DFT results

formula; symmetry; system; theory; electron affinity [eV]
magnesium telluride MgTe; P4₂/mnm, no. 136; (100) slab, t_film = 15.5 Å; HSEsol; 3.46
GdAlO₃ perovskite; Pnma, no. 62; (100) slab, t_film = 5.3 Å; PBEsol; 2.67